First-principles data

A Hf atom (in C9H24HfN3; bonded to 3 N, and to Si of the surface) of the adsorbed product of the step Si-H* + Hf(NEtMe)4 → Si-Hf(NEtMe)3* + HNEtMe on (100)-oriented Si$_{0.5}$Ge$_{0.5}$ in the 2×1 dimer reconstruction with one chemisorbed H at every dimer atom (coverage 0.82 per nm²) was studied in r2SCAN+rVV10 (remark: one random arrangement of the alloy; the product may have lower forms), where its smallest bonded Hf–N distance equals 2.00 angstrom, its distance from Hf to its farthest bonded N neighbor equals 2.01 angstrom, its Hf–Si bond length to the surface equals 2.78 angstrom and its height above the topmost non-hydrogen atom of the adsorbate-free surface equals 2.8 angstrom.

Within r2SCAN+rVV10, epitaxial Pt strained to the in-plane lattice of Ti(0001) (2 monolayers) (remark: the slab's magnetism may be an artefact) is found to have a work function of 5.97 eV, a shortest interfacial bond length to substrate Ti of 2.61 angstrom, an absolute Hirshfeld spin moment per atom of the top layer of 0.00 μ_B and a top-layer d-band centroid relative to the Fermi energy of -1.80 eV.

A C atom (in C8H25MoN4; bonded to 3 H and N; one of 8 alike) of reacted Mo(NMe2)4 (turned into C8H25MoN4 (with H from the slab, on Ru)) on Ru(0001) fully covered with fcc-site H (coverage 0.99 per nm²) was studied in r2SCAN+rVV10 (remark: other products may be lower), where its smallest bonded C–H distance equals 1.09 angstrom, its distance from C to its farthest bonded H neighbor equals 1.10 angstrom, its C–N bond length equals 1.45 angstrom and its height above the topmost non-hydrogen atom of the adsorbate-free surface equals 3.5 angstrom.

the gas-phase reaction Pt(CH2CHCH2)2 → PtH(CH2CHCH2) + CH2CCH2 was studied in PBE0-D3(BJ) (remark: not checked against measurements), where its 298 K enthalpy of reaction equals 280.1 kJ/mol and its reaction entropy ΔS at T = 298 K and p = 1 bar equals 194 J/(mol K).

the conversion of [Sb(OH)$_{4}$]⁻ to [SbCl(OH)$_{3}$]⁻ in water that consumes one Cl⁻ and one H⁺ and releases one H$_{2}$O was studied in ωB97M-V/SMD//B3LYP-D4 with 12 explicit outer waters plus a DLPNO-CCSD(T) correction found without them (remark: not checked against measurements, and ωB97M-V/SMD's mean absolute error on binding constants is 1.8 log units), where its log K value for the reaction at 25 °C equals 11.3.

Within r2SCAN+rVV10, single tantalum adatom on suspended monolayer PtSe$_{2}$ (1T polytype) without defects (where it lands) is found to have a Bader charge of Ta of 1.88 e, a shortest Ta–Se distance d$_{min}$ of 2.44 angstrom and a shortest Ta–Pt distance d$_{min}$ of 2.48 angstrom.

Within r2SCAN ΔSCF, C on La's site in hexagonal La2O3 (P-3m1) (charge +1, on the O site with 4 La at 2.37 to 2.45 Å, atom: O with 1 C at 1.31 Å and 3 La at 2.68 to 2.98 Å, 1.3 Å from the defect) (remark: such values missed their lab check) is found to have an O 1s binding energy shift with respect to the corresponding site in the pristine bulk of 2.51 eV, an O 1s core-level binding energy shift relative to the average over O sites in the perfect crystal of 2.64 eV, an O 1s BE shift due to initial-state effects, relative to the same lattice site in the pristine bulk of 1.55 eV and a core-hole screening component of the oxygen 1s XPS chemical shift vs. the same crystallographic site in the defect-free crystal of 0.96 eV.

the Cl-loss channel forming SiFBr⁻ in DEA to gaseous SiFClBr was studied in r2SCAN-D4//ωB97X-D3(BJ) (remark: not checked against measurements), where its thermochemical threshold E$_{th}$(0 K) equals 1.99 eV.

Within ωB97M-V/SMD//B3LYP-D4 with no outer waters, aqueous [Cd(C2O4)(H2O)4] (octahedral, singlet, ligand bound by 2 carboxyl O; ligand, in any protonation state: oxalate) is found to have a ligand carboxyl O–Cd Wiberg bond order of 0.12, a lowest Cd–H2O bond order (Wiberg) of 0.09 and a maximum Cd–OH₂ Wiberg bond index of 0.10.

a free-standing (100) film of 8 cation layers cut from polar orthorhombic (Pca21) HfO2 (polar axis c, bare) was studied in HSE06 on r2SCAN+rVV10 geometries (remark: not checked against measurements), where its E$_{surf}$ (mean of both faces) equals 1.53 J m⁻², its total energy relative to the bulk m-phase (P21/c) equals 374.6 meV per cation, its polymorph energy of the bulk from which the slab was cut, measured from the monoclinic (P21/c) bulk equals 72.4 meV per cation and its size of the vacuum-level shift from one face to the other equals 0.00 eV.

Within r2SCAN+rVV10, the reaction Mo(CO)6 → Mo(CO)5* + CO at a full inhibitor layer of iodoethane (bound by EtI + H* → C2H5* + HI; 4.5 per nm²), less one molecule per cell, on a-Al$_{2}$O$_{3}$ slab with 7.2 surface OH per nm² (1.11 nm² cell) (remark: an unconfirmed saddle; one patch of a glass that a learned potential made; the slab has a lower form) is found to have a reacting Mo–O bond distance at the saddle point of 2.92 angstrom and a reacting Mo–C bond distance at the saddle point of 2.95 angstrom.

the first transition state in the aqueous cleavage of the Ga-O bond of Ga(OH)2(H2O)-OIn(OH)2(H2O) (a cluster model of an oxide of In, Ga, Zn or Sn, such as IGZO or ITO) by HF with H3O⁺ (3 further explicit waters, etchant at 1 mol/L, its parts already together, a path on which the metal first binds the new group; at this point: Ga-F forms) was studied in B3LYP-D4/C-PCM, where its Ga–O distance to the leaving group equals 1.889 angstrom, its magnitude of the imaginary wavenumber equals 115 1/cm, its r(Ga–F, forming) equals 2.592 angstrom and its angle between the forming bond and the leaving-group bond equals 66 °.